Calculated properties

| Crystal | Space group | System | Theory | Result |
|---|---|---|---|---|
| Ti6GeN | #166 | - | r2SCAN | density 5.10 g/cm³; E_hull (compound itself excluded from the hull) 84 meV/atom; E_coh 5.31 eV/atom; N(EF) 0.44 per eV per atom |
| Ta5Ge3 | #140 | - | r2SCAN+rVV10 | density 14.23 g/cm³; E_hull (compound itself excluded from the hull) -56 meV/atom; E_coh 7.18 eV/atom; N(EF) 0.37 per eV per atom |
| YZrIn6 | #123 | - | r2SCAN | density 7.70 g/cm³; E_hull (compound itself excluded from the hull) 19 meV/atom; E_coh 3.44 eV/atom; N(EF) 0.35 per eV per atom |
| Zn2GaO2N | P63mc | - | r2SCAN+rVV10 | density 5.88 g/cm³; E_hull (compound itself excluded from the hull) 4 meV/atom; E_coh 4.14 eV/atom |
| PtSn15Te16 | #229 | - | r2SCAN+rVV10 | density 6.78 g/cm³; E_hull (compound itself excluded from the hull) 64 meV/atom; E_coh 3.31 eV/atom; N(EF) 0.26 per eV per atom |
| Y2Zr3Ge4 | #14 | - | r2SCAN+rVV10 | density 6.59 g/cm³; E_hull (compound itself excluded from the hull) -30 meV/atom; E_coh 5.77 eV/atom; N(EF) 0.60 per eV per atom |
| GdFe5Si3 | #123 | - | r2SCAN+rVV10 | density 7.05 g/cm³; E_hull (compound itself excluded from the hull) 34 meV/atom; E_coh 5.20 eV/atom; N(EF) 0.60 per eV per atom |
| Cu8Hg3Ge4RuTe8S8 | #44 | - | r2SCAN | density 6.13 g/cm³; E_hull (compound itself excluded from the hull) 129 meV/atom; E_coh 3.18 eV/atom |
| ThRuAsN | #129 | - | r2SCAN | density 9.74 g/cm³; E_hull (compound itself excluded from the hull) -165 meV/atom; E_coh 6.32 eV/atom; N(EF) 0.25 per eV per atom |
| Ag2HgSnSe2S2 | #5 | - | r2SCAN+rVV10 | density 6.11 g/cm³; E_hull (compound itself excluded from the hull) 29 meV/atom; E_coh 3.04 eV/atom |
| AgScTe2 | P-421m | - | r2SCAN+rVV10 | density 6.40 g/cm³; E_hull (compound itself excluded from the hull) 18 meV/atom; E_coh 3.99 eV/atom |
| ErCuAs2 | #129 | - | r2SCAN | density 8.67 g/cm³; E_hull (compound itself excluded from the hull) -20 meV/atom; N(EF) 0.19 per eV per atom |
| HfTiAs | #62 | - | r2SCAN | density 9.64 g/cm³; E_hull (compound itself excluded from the hull) -75 meV/atom; E_coh 5.63 eV/atom; N(EF) 0.62 per eV per atom |
| Pt2CrTaO8 | #71 | - | r2SCAN+U | density 9.52 g/cm³; E_hull (compound itself excluded from the hull) 19 meV/atom |
| Rb2CeF6 | #63 | NM calculation | r2SCAN | density 4.52 g/cm³; E_coh 4.83 eV/atom |
| ThAuAl2 | #63 | - | r2SCAN | density 9.36 g/cm³; E_hull (compound itself excluded from the hull) -27 meV/atom; E_coh 4.84 eV/atom; N(EF) 0.45 per eV per atom |
| Lu2Zr2O7 | #12 | - | r2SCAN | density 6.17 g/cm³; E_hull (compound itself excluded from the hull) 133 meV/atom; E_coh 7.31 eV/atom |
| YBi3O6 | #205 | - | r2SCAN | density 7.89 g/cm³; E_coh 4.66 eV/atom |
| Y3Sb2Te | I4/mmm | - | r2SCAN | density 5.94 g/cm³; E_hull (compound itself excluded from the hull) 10 meV/atom; E_coh 4.77 eV/atom; N(EF) 0.29 per eV per atom |
| CuAlSiO4 | I-4 | - | r2SCAN | density 3.63 g/cm³; E_coh 5.83 eV/atom |
| Ca4Ni3(CN)2C | #12 | - | LDA | density 3.99 g/cm³; E_hull (compound itself excluded from the hull) 69 meV/atom; N(EF) 0.50 per eV per atom |
| LaSb3Se6 | #11 | - | r2SCAN+rVV10 | density 5.64 g/cm³; E_hull (compound itself excluded from the hull) 10 meV/atom; E_coh 3.68 eV/atom |
| GaSbO2 | #194 | - | r2SCAN | density 6.82 g/cm³; E_hull (compound itself excluded from the hull) 200 meV/atom; E_coh 4.16 eV/atom; N(EF) 0.13 per eV per atom |
| La4OsSi5O18 | #1 | - | r2SCAN | density 4.72 g/cm³; E_hull (compound itself excluded from the hull) 143 meV/atom; E_coh 6.55 eV/atom |
| Sc2CoCuSn2 | #156 | - | LDA | density 7.20 g/cm³; E_hull (compound itself excluded from the hull) 43 meV/atom; N(EF) 0.57 per eV per atom |
| SrCaSmBiO6 | #7 | - | r2SCAN+rVV10 | density 6.73 g/cm³; E_hull (compound itself excluded from the hull) -13 meV/atom |
| SrCa3O4 | #166 | - | r2SCAN+rVV10 | density 3.90 g/cm³; E_hull (compound itself excluded from the hull) 21 meV/atom; E_coh 5.70 eV/atom |
| Ca16Sn15AsO48 | #2 | - | r2SCAN | density 5.50 g/cm³; E_hull (compound itself excluded from the hull) 28 meV/atom; E_coh 5.23 eV/atom |
| AgIn7Si4F24 | #215 | - | PBE0 | density 3.97 g/cm³; E_hull (compound itself excluded from the hull) 42 meV/atom |
| KTlS3 | Cmc21 | - | r2SCAN+rVV10 | density 4.34 g/cm³; E_hull (compound itself excluded from the hull) 15 meV/atom; E_coh 3.11 eV/atom |
| SnS3 | #11 | - | r2SCAN+rVV10 | density 3.66 g/cm³; E_hull (compound itself excluded from the hull) 182 meV/atom; E_coh 3.38 eV/atom |
| hexagonal Sb2Te | P-3m1 | - | r2SCAN+D4 | density 6.41 g/cm³; E_hull (compound itself excluded from the hull) 9 meV/atom; N(EF) 0.05 per eV per atom |